Calculated properties

1. one Pt atom on free-standing monolayer 1H-WSe2 with two neighbouring Se vacancies in the upper face, where it lands from below: r2SCAN+rVV10 (remark: this method missed its lab check) height above the sheet's mid-plane -2.80 Å